DFT results

1. SrZnAsF, (100) surface slab, roughly 8 Å in thickness, outermost As sites occupied by Sb: DFT-PBEsol electron affinity χ 2.74 eV
2. Ag2ZnSiO4 (I-4), (100) surface, 12.4 Å film: DFT-HSE06 electron affinity χ 5.10 eV